Formula & Symmetry & System & Theory & Energy required to release solid manganese within the random phase approximation [eV per Mn atom] \\
\hline
Mn4Rh2IrPt & I4/mmm & reaction: release_Mn & the RPA on a reaction (on r2SCAN's orbitals) & 0.76 \\
Mn2RhIr intermetallic & Cmmm & reaction: release_Mn & the RPA on a reaction (on r2SCAN's orbitals) & 0.74 \\